Computed values

YMo₄N₅ (P4/mmm) by DFT (LDA) (remark: doubtful: it includes the strain energy of another functional's geometry) → formation energy -0.4 eV per atom
YScInN3 (Imm2) by PET-OMAD-S (machine-learned potential) → formation energy -1.2 eV per atom
LuNbO4 (Cmmm) by DFT-PBE → formation energy -3.1 eV per atom
BaMnCu₉As₄ (C2/m) by DFT-PBE → formation energy -0.2 eV per atom
LiMnCrF₆ (P4₂nm) by PBE+U → formation energy -3.1 eV per atom
Fe4Cu13Si4 (F-43m) by DFT-PBE → formation energy 0.1 eV per atom
Y₂AsPO₈ (I4̄m2) by vdW-DF-cx → formation energy -2.7 eV per atom
Sn₂SSe₃ (C2/m) by SevenNet-0+D3(BJ) (machine-learned potential) → formation energy -0.4 eV per atom
MgHg₃SeTe₃ (P4/mmm) by SCAN (remark: doubtful: it includes the strain energy of another functional's geometry) → formation energy -0.3 eV per atom
Fe₅Co₃Mn₂ (P4/mmm) by WC (remark: doubtful: it includes the strain energy of another functional's geometry) → formation energy 0.1 eV per atom
Ba₂CaOsO₆ (Fm3̄m) by MACE-MPA-0 (machine-learned potential) → formation energy -2.4 eV per atom
BaSrNb₂O₆ (P4/mmm) by DFT-PBE → formation energy -2.8 eV per atom